First-principles data

gaseous BBrI2 (name: bromodiiodoborane) was studied in G0W0@ωB97X-D3(BJ)//ωB97X-D3(BJ), where its IE of occupied level 1, numbered from the top with degenerate levels merged equals 9.7 eV, its IE of occupied level 2, numbered from the top with degenerate levels merged equals 10.1 eV, its IE of occupied level 3, numbered from the top with degenerate levels merged equals 10.5 eV, its IE of occupied level 4, numbered from the top with degenerate levels merged equals 10.8 eV, its IE of occupied level 5, numbered from the top with degenerate levels merged equals 12.4 eV and its IE of occupied level 6, numbered from the top with degenerate levels merged equals 13.2 eV.
gaseous BMe3(OMe2) (name: (dimethyl ether)trimethylboron) was studied in G0W0@ωB97X-D3(BJ)//ωB97X-D3(BJ), where its IE of occupied level 1, numbered from the top with degenerate levels merged equals 10.2 eV, its IE of occupied level 2, numbered from the top with degenerate levels merged equals 11.4 eV, its IE of occupied level 3, numbered from the top with degenerate levels merged equals 12.5 eV, its IE of occupied level 4, numbered from the top with degenerate levels merged equals 12.6 eV, its IE of occupied level 5, numbered from the top with degenerate levels merged equals 12.9 eV and its IE of occupied level 6, numbered from the top with degenerate levels merged equals 13.7 eV.
gaseous SiH2(OMe2) (name: (dimethyl ether)dihydridosilicon) was studied in G0W0@ωB97X-D3(BJ)//ωB97X-D3(BJ), where its IE of occupied level 1, numbered from the top with degenerate levels merged equals 7.7 eV, its IE of occupied level 2, numbered from the top with degenerate levels merged equals 10.8 eV, its IE of occupied level 3, numbered from the top with degenerate levels merged equals 12.3 eV, its IE of occupied level 4, numbered from the top with degenerate levels merged equals 13.8 eV, its IE of occupied level 5, numbered from the top with degenerate levels merged equals 14.8 eV and its IE of occupied level 6, numbered from the top with degenerate levels merged equals 15.4 eV.
gaseous VCl3(NCO) (name: trichloro(isocyanato)vanadium) was studied in G0W0@ωB97X-D3(BJ)//ωB97X-D3(BJ) (remark: not checked against measurements), where its IE of occupied level 1, numbered from the top with degenerate levels merged equals 9.9 eV, its IE of occupied level 2, numbered from the top with degenerate levels merged equals 11.6 eV, its IE of occupied level 3, numbered from the top with degenerate levels merged equals 11.8 eV, its IE of occupied level 4, numbered from the top with degenerate levels merged equals 11.8 eV, its IE of occupied level 5, numbered from the top with degenerate levels merged equals 12.7 eV and its IE of occupied level 6, numbered from the top with degenerate levels merged equals 12.7 eV.
Within G0W0@ωB97X-D3(BJ)//ωB97X-D3(BJ), gaseous GeS2 (name: germanium disulfide) is found to have an IE of occupied level 1, numbered from the top with degenerate levels merged of 10.1 eV, an IE of occupied level 2, numbered from the top with degenerate levels merged of 11.5 eV, an IE of occupied level 3, numbered from the top with degenerate levels merged of 12.6 eV and an IE of occupied level 4, numbered from the top with degenerate levels merged of 15.8 eV.
Within G0W0@ωB97X-D3(BJ)//ωB97X-D3(BJ), gaseous TeMe(SiH3) (name: methyl(silyl)tellurium) is found to have an IE of occupied level 1, numbered from the top with degenerate levels merged of 8.1 eV.
Within G0W0@ωB97X-D3(BJ)//ωB97X-D3(BJ), gaseous HfCp(OH)2 (name: (cyclopentadienyl)dihydroxohafnium) (remark: not checked against measurements) is found to have an IE of occupied level 1, numbered from the top with degenerate levels merged of 5.8 eV, an IE of occupied level 2, numbered from the top with degenerate levels merged of 9.0 eV, an IE of occupied level 3, numbered from the top with degenerate levels merged of 9.1 eV, an IE of occupied level 4, numbered from the top with degenerate levels merged of 11.3 eV, an IE of occupied level 5, numbered from the top with degenerate levels merged of 11.6 eV and an IE of occupied level 6, numbered from the top with degenerate levels merged of 11.9 eV.
Within G0W0@ωB97X-D3(BJ)//ωB97X-D3(BJ), gaseous Sc(NH2)(OiPr)2 (name: amidodiisopropoxoscandium) (remark: not checked against measurements) is found to have an IE of occupied level 1, numbered from the top with degenerate levels merged of 9.0 eV, an IE of occupied level 2, numbered from the top with degenerate levels merged of 10.0 eV, an IE of occupied level 3, numbered from the top with degenerate levels merged of 12.0 eV, an IE of occupied level 4, numbered from the top with degenerate levels merged of 12.7 eV, an IE of occupied level 5, numbered from the top with degenerate levels merged of 12.9 eV and an IE of occupied level 6, numbered from the top with degenerate levels merged of 13.3 eV.
gaseous InMe3(PMe3) (name: trimethyl(trimethylphosphine)indium) was studied in G0W0@ωB97X-D3(BJ)//ωB97X-D3(BJ), where its IE of occupied level 1, numbered from the top with degenerate levels merged equals 8.4 eV.
Within G0W0@ωB97X-D3(BJ)//ωB97X-D3(BJ), gaseous SO (name: sulfur monoxide) (remark: not checked against measurements) is found to have an IE of occupied level 1, numbered from the top with degenerate levels merged of 10.5 eV, an IE of occupied level 2, numbered from the top with degenerate levels merged of 13.9 eV, an IE of occupied level 3, numbered from the top with degenerate levels merged of 14.9 eV, an IE of occupied level 4, numbered from the top with degenerate levels merged of 15.8 eV, an IE of occupied level 5, numbered from the top with degenerate levels merged of 16.1 eV and an IE of occupied level 6, numbered from the top with degenerate levels merged of 20.2 eV.
gaseous CoBr(CO)2 (name: bromodicarbonylcobalt) was studied in G0W0@ωB97X-D3(BJ)//ωB97X-D3(BJ) (remark: not checked against measurements), where its IE of occupied level 1, numbered from the top with degenerate levels merged equals 9.0 eV, its IE of occupied level 2, numbered from the top with degenerate levels merged equals 9.0 eV, its IE of occupied level 3, numbered from the top with degenerate levels merged equals 9.4 eV, its IE of occupied level 4, numbered from the top with degenerate levels merged equals 9.5 eV, its IE of occupied level 5, numbered from the top with degenerate levels merged equals 9.8 eV and its IE of occupied level 6, numbered from the top with degenerate levels merged equals 9.9 eV.
Within G0W0@ωB97X-D3(BJ)//ωB97X-D3(BJ), gaseous Rh(acac) (name: (acetylacetonato)rhodium) (remark: not checked against measurements; a ground state's spin is unsure; spin-contaminated) is found to have an IE of occupied level 1, numbered from the top with degenerate levels merged of 7.3 eV, an IE of occupied level 2, numbered from the top with degenerate levels merged of 7.6 eV, an IE of occupied level 3, numbered from the top with degenerate levels merged of 8.3 eV, an IE of occupied level 4, numbered from the top with degenerate levels merged of 8.9 eV, an IE of occupied level 5, numbered from the top with degenerate levels merged of 10.6 eV and an IE of occupied level 6, numbered from the top with degenerate levels merged of 11.1 eV.
gaseous CClBr2 (name: dibromochloromethyl radical) was studied in G0W0@ωB97X-D3(BJ)//ωB97X-D3(BJ) (remark: not checked against measurements), where its IE of occupied level 1, numbered from the top with degenerate levels merged equals 8.5 eV, its IE of occupied level 2, numbered from the top with degenerate levels merged equals 10.9 eV, its IE of occupied level 3, numbered from the top with degenerate levels merged equals 11.1 eV, its IE of occupied level 4, numbered from the top with degenerate levels merged equals 11.5 eV, its IE of occupied level 5, numbered from the top with degenerate levels merged equals 11.8 eV and its IE of occupied level 6, numbered from the top with degenerate levels merged equals 12.3 eV.
gaseous SiMe3(OtBu) (name: (tert-butoxy)trimethylsilane) was studied in G0W0@ωB97X-D3(BJ)//ωB97X-D3(BJ), where its IE of occupied level 1, numbered from the top with degenerate levels merged equals 9.9 eV, its IE of occupied level 2, numbered from the top with degenerate levels merged equals 10.3 eV, its IE of occupied level 3, numbered from the top with degenerate levels merged equals 11.2 eV, its IE of occupied level 4, numbered from the top with degenerate levels merged equals 12.7 eV, its IE of occupied level 5, numbered from the top with degenerate levels merged equals 13.0 eV and its IE of occupied level 6, numbered from the top with degenerate levels merged equals 13.2 eV.
Within G0W0@ωB97X-D3(BJ)//ωB97X-D3(BJ), gaseous MoO(OH)2 (name: dihydroxooxomolybdenum) (remark: not checked against measurements; a ground state's spin is unsure) is found to have an IE of occupied level 1, numbered from the top with degenerate levels merged of 8.5 eV, an IE of occupied level 2, numbered from the top with degenerate levels merged of 9.1 eV, an IE of occupied level 3, numbered from the top with degenerate levels merged of 11.9 eV, an IE of occupied level 4, numbered from the top with degenerate levels merged of 12.1 eV, an IE of occupied level 5, numbered from the top with degenerate levels merged of 12.6 eV and an IE of occupied level 6, numbered from the top with degenerate levels merged of 12.8 eV.
gaseous AlH3(NH3) (name: amminetrihydridoaluminium) was studied in G0W0@ωB97X-D3(BJ)//ωB97X-D3(BJ), where its IE of occupied level 1, numbered from the top with degenerate levels merged equals 10.3 eV.